[r²SCAN+rVV10] BiZnBaAs (space group I4/mmm): heat of formation = -0.79 eV atom⁻¹
[r²SCAN, against HSE06's band edges] bixbyite In2O3 (space group Ia-3), Mn incorporated on the In sublattice: defect donor level below the conduction band edge = 0.52 eV, energy separation between the deepest defect level and the nearest band edge = 0.52 eV, photon energy ħω_max at the maximum of the defect emission band = 1.11 eV, classical barrier for nonradiative carrier capture = 0.32 eV